DFT results

DFT (r2SCAN) run on ordered Sn2.5Ge0.5Pb2 (Imm2, #44) (remark: doubtful: it includes the strain energy of another functional's geometry) finished: formation energy = 0.14 eV per atom
DFT (PBE) run on full-Heusler TaFe2Al finished: density = 10.23 g/cm³, mean distance to the nearest neighbour = 2.564 Å, lattice constant a = 5.921 Å, mean distance from the Ta site to its 8 nearest neighbours = 2.564 Å